Simulation summary

optB88-vdW//rev-vdW-DF2 gives SiH₃I/CoSi(100) with mixed Co/Si termination (remark: the same calculation in rev-vdW-DF2 missed its lab check on binding energies; some starts fell apart, so it may be short-lived) a Gibbs free energy change on adsorption (harmonic) at 200 °C and 10 Pa of -0.69 eV, a Gibbs free energy change on adsorption (harmonic) at 300 °C and 10 Pa of -0.43 eV and a Gibbs free energy change on adsorption (harmonic) at 400 °C and 10 Pa of -0.18 eV.